amorphous SiO2 with 4.1 OH per nm², reaction [C5H9O2]* + Hf(NMe2)4 → NMe2* + [C5H9O2]Hf(NMe2)3 (Hf(NMe2)4 = tetrakis(dimethylamido)hafnium) at a full inhibitor layer of pivalic acid (bound by tBuCOOH + OH* → C5H9O2* + H2O; 2.8 per nm²), less one molecule per cell,, 1.45 nm² cell, gas at 10 Pa
functional: transition-state theory on HSE06-D3(BJ)//r2SCAN+rVV10
remark: not checked against measurements; an unconfirmed saddle; one patch of a glass that a learned potential made; the separated products may be too high; the slab has a lower form; with estimated vibrations
log10 of the net turnover frequency in s⁻¹ at 150 °C, neglecting competing reactions: -11.9
log10 of the net turnover frequency in s⁻¹ at 250 °C, neglecting competing reactions: -10.7
log10 of the net turnover frequency in s⁻¹ at 350 °C, neglecting competing reactions: -9.8

NiSi2 (space group Fm-3m), antisite disorder, long-range order parameter 0.50, where 1 is ordered and 0 random
functional: DFT-PBEsol
remark: a cell changed shape, which a film might not allow; not fully relaxed
electronic density of states at the Fermi energy, N(EF): 0.34 states/(eV atom)
excess energy per atom over the defect-free crystal: 0.213 eV/atom

gaseous ZrCp(OH)3, name: (cyclopentadienyl)trihydroxozirconium
functional: r2SCAN-D4//ωB97X-D3(BJ)
remark: not checked against measurements
VIE: 8.75 eV
AIE: 8.04 eV

RuH2 + Cl⁺ + 2e⁻ channel in the electron ionization of gas-phase RuH2Cl
functional: r2SCAN-D4//ωB97X-D3(BJ)
remark: not checked against measurements; a species has a lower, rearranged form
Eth (thermochemical, 0 K): 16.59 eV

F interstitial in amorphous In-Ga-Zn-O (In:Ga:Zn = 3:1:1), site where it relaxes to a fluoride ion in the -1 charge state, d(F–In) = 2.20, 2.32, 2.52 Å, EF = EC, μ_F = ½E(F2)
functional: DFT-HSE06
remark: a learned potential made the glass; not checked against measurements; one site in one model
energy of formation for charge state -1: -2.72 eV

gas-phase dissociative electron attachment e⁻ + MoO2(Me-amd) → MoO(Me-amd) + O⁻, Me-amd: N,N'-dimethylacetamidinato
functional: r2SCAN-D4//ωB97X-D3(BJ)
remark: not checked against measurements
Eth (thermochemical, 0 K): 5.57 eV

reaction IrCl(CO)3* + B* → Ir(CO)3* + BCl* on the Ir(111) surface
functional: harmonic transition-state theory on RPBE//rev-vdW-DF2
log₁₀(k1/s⁻¹), forward step, per site with θ = 1 for each adsorbed reactant, T = 200 °C: 6.8
log₁₀(k1/s⁻¹), forward step, per site with θ = 1 for each adsorbed reactant, T = 300 °C: 7.8
log₁₀(k1/s⁻¹), forward step, per site with θ = 1 for each adsorbed reactant, T = 400 °C: 8.5
log10 of the backward rate constant in site⁻¹ s⁻¹ at 300 °C and unit coverages: -5.0

alpha-BeO, point defect Hf(Be), defects of charge +2 at 1 × 10²⁰ cm⁻³, no scattering by free electrons or holes
functional: r2SCAN + T-matrix and Boltzmann transport
remark: this method missed its lab check on dopants that give free carriers; the defect's scattering is probably a little low; rough, as an atom is too loosely held to be harmonic
300 K lattice thermal conductivity k⊥c: 117 W/m·K
lattice thermal conductivity along the c axis at 300 K: 125 W/m·K

O-deficient site (V_O) with added F close to the a-Al2O3/a-In3GaZn2O8 interface, in the amorphous In3GaZn2O8, 0.4 Å away from interface 1
functional: HISS
remark: one site in one model; not checked against measurements
binding energy of F relative to a free F atom (positive if bound), charge state +1 before and after binding: 6.55 eV

gas-phase dissociative electron attachment e⁻ + SeH(OtBu) → Se(OtBu) + H⁻
functional: r2SCAN-D4//ωB97X-D3(BJ)
remark: not checked against measurements
Eth (thermochemical, 0 K): 2.17 eV

RuBr2(CO)2 → RuBr(CO)2 + Br (gas phase)
functional: r2SCAN-D4//ωB97X-D3(BJ)
remark: not checked against measurements
0 K bond dissociation energy: 2.61 eV

amorphous Si3N4, surface groups: 4.3 NH2/nm² + 4.3 NH/nm², reaction [C5H7O2]* + Hf(NEtMe)4 → NEtMe* + [C5H7O2]Hf(NEtMe)3 (Hf(NEtMe)4 = tetrakis(ethylmethylamido)hafnium) at a full inhibitor layer of acetylacetone (enol) (bound by Hacac + NH2* → C5H7O2* + NH3; 3.4 per nm²), 10 Pa gas pressure, 1.16 nm² cell
functional: transition-state theory on rev-vdW-DF2//r2SCAN+rVV10
remark: not checked against measurements; from a constrained structure, not a true saddle; its edge-sharing tetrahedra may be unusually reactive; one patch of a glass that a learned potential made; other bonds change too; the slab has a lower form; with estimated vibrations
activation energy of the reaction from the adsorbed state, from the local Arrhenius slope at 250 °C: 5.96 eV
log10 of the surface reaction rate constant relative to the adsorbed state, k in s⁻¹, T = 250 °C: -44.4
log10 of the fraction of impinging molecules that react at 250 °C: -59.7

gas-phase reaction GeCl4(NH3) → GeCl4 + NH3
functional: ωB97M(2)//PBE0-D3(BJ)
remark: not checked against measurements
bond dissociation enthalpy, ΔH_298: 12.7 kJ mol⁻¹

wurtzite ZnO (space group P63mc), Au on Zn's site, charge 0, spin 1/2, about Cs symmetry, nucleus: O with 4 Zn at 1.97 to 2.00 Å, 5.31 Å from the atom with the most spin
functional: DFT-HSE06
¹⁷O quadrupolar coupling constant CQ: -0.38 MHz
asymmetry parameter η: 0.08
net spin within the atom's Voronoi cell: 0.007 electrons
net p-electron spin within the atom's projector augmented-wave sphere: 0.007 electrons

two-atom system of uncharged Li and Re in free space, lowest potential curve found, separated-atom asymptote set to zero
functional: scalar-relativistic LDA
remark: not checked against measurements
two-body interaction energy at 0.4 Å separation: 701.1 eV
two-body interaction energy at 0.45 Å separation: 501.9 eV
two-body interaction energy at 0.5 Å separation: 365.8 eV
two-body interaction energy at 0.6 Å separation: 204.4 eV

SiF2 adsorbed on bare NiSi(010), in the setting Pnma, whose b is the shortest axis, coverage 0.89 per nm², intact
functional: r2SCAN+rVV10
remark: not checked against measurements; the thin slab distorts; the surface is metastable, as it has a lower form; at best metastable, as a reacted form is lower in r2SCAN+rVV10
binding energy to the surface (negative if bound): -2.78 eV

OH-terminated amorphous HfO2 (6.7 OH nm⁻²), reaction O-H* + HfCp2Me2 → O-Hf(C5H5)2Me* + CH4 (HfCp2Me2 = bis(cyclopentadienyl)dimethylhafnium), 10 Pa gas pressure, 1.19 nm² cell
functional: transition-state theory on ωB97M-V//r2SCAN+rVV10
remark: not checked against measurements; one patch of a glass that a learned potential made
Arrhenius activation energy for desorption of the gaseous product at 250 °C: 0.23 eV
common logarithm of k_des in s⁻¹ for the volatile product at 250 °C: 10.7

surface reaction CCO_ads → C2_ads + O_ads on single-crystal Mo(110)
functional: optB88-vdW//rev-vdW-DF2
remark: not checked against measurements
energy change of the surface reaction, each species adsorbed on its own: -2.22 eV

NiPdTe (space group Pnma), r2SCAN structure, axes b < c < a
functional: DFT-PBEsol
average carrier speed at the Fermi level: 4.35 ×10⁵ m/s

amorphous SiBCN with 8% H (modelled as Si28B24N54C8H10), reaction Si-N + NH3 → Si-NH2 + H-N of one molecule with one Si-N bond, at one 1.74 Å bond picked as typical, with the attacked Si bonded to 4 N, and the leaving N to 1 B and 2 Si at angles of 116° and 121° to the bond
functional: transition-state theory on r2SCAN+rVV10
remark: not checked against measurements; the glass is a bond-switching model; other bonds change too; this glass's gap and easiest reactions may be those of defects; may be several orders of magnitude too high; the attacked bond doesn't fully break; no tunnelling or back reaction
log10 of the reaction rate constant k in s⁻¹ at 25 °C, starting from the molecular precursor state beside the bond: -16.7
log10 of the rate in s⁻¹, normalized per bond, at the equilibrium gas loading for 1 bar and 25 °C: -33.9

3C-SiC (space group F-43m), La on Si's site
functional: DFT-r2SCAN
Q_Bader(La), q = 0: 1.62 e
Q_Bader(La), q = -1: 1.57 e

Si(100)-(2×1):H with one H per dimer atom, reaction Si-H* + RuCpEt(CO)2 → Si-Ru(C5H5)(CO)2* + C2H6 (RuCpEt(CO)2 = dicarbonyl(cyclopentadienyl)(ethyl)ruthenium), 10 Pa gas pressure, 1.18 nm² cell
functional: transition-state theory on rev-vdW-DF2//r2SCAN+rVV10
remark: this method missed its lab check on sticking probabilities; a lower path may exist; with estimated vibrations
log10 of the surface reaction rate constant relative to the adsorbed state, k in s⁻¹, T = 250 °C: -4.9

bare Ru(0001) vs. a-Al2O3 (7.2 OH/nm²), initial uptake of tricarbonyl(trimethylenemethane)ruthenium after the inhibitor butylphosphonic acid (100 Pa; a full layer wherever it stays), precursor supplied at 10 Pa
functional: transition-state theory on r2SCAN+rVV10 (no better than guessing on published processes)
remark: this method missed its lab check on sticking probabilities; first steps on ideal surfaces, not a film's selectivity; one patch of a glass that a learned potential made; the slab has a lower form; this approach missed its lab check on selectivity; uptake on Ru(0001) is rough
log10 of the relative uptake rate on Ru(0001) versus Al2O3 at 150 °C: -29.9

third transition state in the aqueous cleavage of the Zn-O bond of Zn(OH)(H2O)2-OSn(OH)3 (a cluster model of an oxide of In, Ga, Zn or Sn, such as IGZO or ITO) by oxalic acid, 3 further explicit waters, etchant at 1 mol/L, a path on which the metal first binds the new group; at this point: Zn-O breaks
functional: B3LYP-D4/C-PCM
length of the Zn–O bond to the leaving group: 2.705 Å
imaginary frequency (absolute value): 80 1/cm